According to rev-vdW-DF2, substitutional Ir on the Nb site (IrNb) (7-fold site) in Nb₅Te₄ [I4/m] (1 in 15) has a density of states within about 0.4 eV of the Fermi level of 0.658 states/eV per atom.
At the PBEsol level, a (101)-cut slab of Mn₂TaTi₃ (about 11 Å thick (on the ordered crystal's own axes), with Cu for the outermost Mn) shows a mean distance to the nearest neighbour of 2.508 Å, a height between the outermost atoms of 10.48 Å and a distance from a replaced site to the nearest atom of the rest of the film of 2.497 Å.
According to r2SCAN+SOC, substitutional Re on the Ge site (Re(Ge)) in Cr3Si-type GeV₃ (1 in 8) has a density of states within about 0.4 eV of the Fermi level of 1.059 states/eV per atom.
Experiment gives undoped MgO5Ti2 (pseudobrookite, Cmcm) a band gap of 3.4 eV. According to vdW-DF-cx, substitutional Ga on the Mg site (GaMg) in pseudobrookite-type MgO₅Ti₂ (25% Ga) has a computed widest gap near the Fermi level of 2.983 eV and a computed gap between filled and empty levels of 0.000 eV.